Simulation summary

compound	symmetry	system	method	remark	result	experiment
Li$_{2}$PtH$_{4}$	I4/mmm, tetragonal	copper substituting for platinum (Cu$_\text{Pt}$), 1 in 4	PBEsol	-	lattice constant a 4.719 Å; lattice constant c 5.651 Å; mean distance from the doped site to its 4 nearest neighbours 1.559 Å; change in volume per atom -2.780 %	-
WMoSe$_{4}$	P-6m2, hexagonal	neutral hydrogen interstitial defect (H$_\text{i}$), 24-atom cell, from the pure elements	PBEsol	doubtful: it includes the strain energy of another functional's geometry	defect formation energy 1.0 eV	-
HfSnMoS$_{6}$	-	antimony substituting for tin (Sb$_\text{Sn}$) in a sheet, 1 in 4	PBEsol	-	work function 5.6 eV	-
C14 NbCr$_{2}$	-	-	WC	-	density of states within about 0.4 eV of the Fermi level 1.070 states/eV per atom	-
PdNi$_{5}$	-	film with its surfaces parallel to the (100) planes, about 8 Å thick ({110} on the underlying cubic axes), with Pt for the outermost Ni	r2SCAN	-	work function 5.4 eV	-
Sr2TiRuO6	I4/m	-	PBEsol	doubtful: it includes the strain energy of another functional's geometry	energy of mixing from SrRuO3 and SrTiO3 in the I4/mcm structure -25.12 meV/atom	-
SnGeSeTe	R3m, rhombohedral	-	r²SCAN+SOC	doubtful: it includes the strain energy of another functional's geometry	energy of formation -0.2 eV per atom	-
In3NPAs	P3m1	C substituting for N, 1 in 4	PBE	-	lattice constant a 4.011 Å; lattice constant c 10.20 Å; mean distance from the doped site to its 4 nearest neighbours 2.302 Å; change in volume per atom -0.308 %	-
WMoAl$_{10}$	P312, trigonal	neutral tungsten-on-aluminum antisite defect (W$_\text{Al}$) (site 3 of 5), 36-atom cell, from the pure elements	PBE	-	defect formation energy 1.1 eV	-
HfZrTi$_{2}$W$_{8}$	P3m1, trigonal	-	PBE	-	lattice constant a 5.383 Å; lattice constant c 8.613 Å	-
Se	Pm-3m	-	PET-OMAD-S (machine-learned potential)	-	shear modulus (Hill average) 13.45 GPa; Young's modulus (Hill average) 38.10 GPa; elastic constant C11 107.0 GPa; elastic constant C12 60.69 GPa; elastic constant C44 9.20 GPa	Se (amorphous): shear modulus = 3.76 GPa (ultrasonic sound velocity), Young's modulus = 9.86 GPa (ultrasonic sound velocity)
Ni4AgCuSn2	R-3m	neutral Ni-on-Cu antisite, 32-atom cell, from the pure elements	PBE	doubtful: it includes the strain energy of another functional's geometry	defect formation energy 0.0 eV	-
SrCaSTe	R3m, rhombohedral	neutral sulfur vacancy (V$_\text{S}$), 28-atom cell	PBE	-	mean outward shift of the defect site's first shell of neighbours 0.043 Å; largest shift of a host atom 0.073 Å	-
CoNi$_{2}$Si$_{6}$	Immm, orthorhombic	(100) facet, 5.7 Å film	r2SCAN	-	work function 5.0 eV	-
HfTaS2Te2	P2/m	-	PET-MAD-S 1.6 (machine-learned potential)	doubtful: it includes the strain energy of another functional's geometry	energy of formation -1.0 eV per atom	-
Ta$_{12}$SnGeSi$_{2}$	Fm-3, cubic	-	LDA	doubtful: it includes the strain energy of another functional's geometry	energy of formation -0.2 eV per atom	-